formula  symmetry  system  method  result
YScPd  Pnma  (001) surface, 4.2 Å film  HSE06  calculated E_gap 0.0 eV
Zr2Pd2Ag2InAl  P-4m2, No. 115  neutral Al-site vacancy, relative to the pure elements, supercell of 32 atoms  PET-OMAD-S (machine-learned potential)  defect formation energy 2.7 eV